Calculated properties

| compound | symmetry | case | functional | remark | absolute Seebeck coefficient S(T = 300 K) at doping level N = 1e+18 cm⁻³ [μV/K] | absolute Seebeck coefficient S(T = 300 K) at doping level N = 1e+19 cm⁻³ [μV/K] | absolute Seebeck coefficient S(T = 300 K) at doping level N = 1e+20 cm⁻³ [μV/K] | absolute Seebeck coefficient S(T = 300 K) at doping level N = 1e+21 cm⁻³ [μV/K] |
|---|---|---|---|---|---|---|---|---|
| CsCd(NO2)3 | R3 | electrons | HSE06 + SOC | The electrons are so heavy that they may hop rather than move in bands, which the calculation assumes | -846 | -648 | -449 | -250 |
| Bi3SbSe6 | P2_1/m, #11 | n-type carriers | HSE06 + SOC | - | -433 | -244 | -96 | -32 |